Simulation summary

amorphous InGaZnO4 of low density (4.75 g/cm³), O atom (bonded to 2 Ga and 1 Zn; 2.77 Å from the defect) at an O vacancy holding two H (charge 0; as two H on metals; the missing O was bonded to 2 In and 1 Ga; nearest metals Ga at 1.7 Å, In at 2.0 Å, In at 2.4 Å, Ga at 3.3 Å and Zn at 3.8 Å) by HSE06 on r2SCAN geometries (remark: such values missed their lab check; a learned potential made the glass) => ¹⁷O quadrupole coupling C_Q (eQV_zz/h) 5.72 MHz